First-principles data

crystal, space group, system, theory, result, observed
monoclinic Cr2Se2S, "C2/c, No. 15", -, r²SCAN+rVV10, density 5.21 g/cm³; energy above competing phases 12 meV/atom; cohesive energy 4.09 eV/atom, -
monoclinic Sn2WO7, "P21, No. 4", -, r²SCAN+rVV10, density 7.36 g/cm³; energy above competing phases 21 meV/atom; cohesive energy 5.61 eV/atom, -
beta-Nb2N, "P-31m, No. 162", -, r²SCAN, density 8.21 g/cm³; energy above competing phases -149 meV/atom; cohesive energy 6.94 eV/atom; states at Fermi level 0.37 per eV per atom, "Nb2N (β, hexagonal close-packed, P63/mmc): density = 8.32 g/cm³"
monoclinic Ag5SbPON, "P21, No. 4", -, r²SCAN+rVV10, density 7.77 g/cm³; energy above competing phases 70 meV/atom; cohesive energy 3.69 eV/atom; states at Fermi level 0.18 per eV per atom, -
monoclinic Cu3Zn2O5, "P2/m, No. 10", -, r²SCAN, density 5.97 g/cm³; energy above competing phases 39 meV/atom; cohesive energy 3.96 eV/atom, -
monoclinic Mg2Pd3Ti2O12, "C2/m, No. 12", -, r²SCAN+U, density 4.82 g/cm³; energy above competing phases 77 meV/atom, -
tetragonal CaYCo2N2, "P-4m2, No. 115", -, r²SCAN, density 5.19 g/cm³; energy above competing phases 163 meV/atom; cohesive energy 5.05 eV/atom; states at Fermi level 0.30 per eV per atom, -
Ag4WTe4, P-1, -, r²SCAN+rVV10, density 8.62 g/cm³; energy above competing phases 37 meV/atom; cohesive energy 3.51 eV/atom; states at Fermi level 0.11 per eV per atom, -
NbNF2, Pbca, -, r²SCAN+rVV10, density 4.96 g/cm³; energy above competing phases 5 meV/atom; cohesive energy 5.80 eV/atom, -
ZnPtS2, P2/m, no spin, r²SCAN+rVV10, density 7.04 g/cm³; cohesive energy 4.17 eV/atom, -
orthorhombic AgAu(OH)2, "Pca21, No. 29", -, r²SCAN+rVV10, density 8.09 g/cm³; energy above competing phases 86 meV/atom; cohesive energy 3.43 eV/atom, -
cubic FeCo2Ni, "Fm-3m, No. 225", -, r²SCAN, density 8.70 g/cm³; energy above competing phases 99 meV/atom; cohesive energy 4.72 eV/atom; states at Fermi level 0.68 per eV per atom, -